Computed values

formula, method, remark, log10 of the forward rate coefficient in s⁻¹ at 200 °C, log10 of the forward rate coefficient in s⁻¹ at 300 °C, log10 of the forward rate coefficient in s⁻¹ at 400 °C, "log10(k_rev/s⁻¹) at 300 °C, per site at unit coverages", log10 of the reaction probability per gas-surface collision at 300 °C
the reaction H2* → 2 H* on Hf/N-terminated HfN(100), harmonic transition-state theory on rev-vdW-DF2, this method missed its lab check on barriers; the program warned about an electronic state, 6.6, 7.4, 8.0, 3.0, -5.1